Computed values

epitaxial Ba0.75Sr0.25O/Si(001) gate stack, with 6 added O atoms; r2SCAN with HSE06 band edges (remark: doubtful; this method failed its lab check); internal photoemission barrier 2.68 eV
TiO2/Si(001) gate stack; r2SCAN with dielectric-dependent hybrid r2SCAN band edges (remark: a learned potential made the glass; doubtful; this method failed its lab check); internal photoemission barrier 1.15 eV